Task: estimate the PBEsol result for the neutral point defect Vac_Cs in Cs2PdI2Br4 [I4/mmm] (36-atom cell, from the pure elements).
Answer: defect formation enthalpy ΔH_f 4.16 eV